Simulation summary

1. ScZr4In (Cmmm): r²SCAN shear modulus of elasticity 31.8 GPa, Young's modulus 84.6 GPa, ν 0.33, theoretical density 6.31 g/cm3, bulk modulus of elasticity 83.1 GPa, universal anisotropy 3.8
2. monoclinic Zr6C3O2N (C2/m, #12): r²SCAN shear modulus of elasticity 141 GPa, Young's modulus 350 GPa, ν 0.24, theoretical density 6.90 g/cm3, bulk modulus of elasticity 222 GPa, universal anisotropy 0.11